DFT results

PBE+D3 predicts that CuAu-ordered InGaSb2 (P-4m2) (remark: doubtful: the k-mesh, or the interpolation on it, may be too coarse) has a shear modulus (Hill average) of 23.35 GPa, a Young's modulus (Hill average) of 59.63 GPa, an elastic constant C11 of 78.71 GPa, an elastic constant C12 of 20.68 GPa, a Poisson's ratio (Hill average) of 0.277 and a Vickers hardness (empirical estimate) of 3.526 GPa. SevenNet-l3i5 (machine-learned potential) predicts that Hf3Mo3Sn2 (R32) has an elastic constant C44 of 60.29 GPa, a Poisson's ratio (Hill average) of 0.357, a longitudinal speed of sound in a polycrystal of 4.217 km/s, a transverse speed of sound in a polycrystal of 1.987 km/s and an elastic Debye temperature of 249.8 K.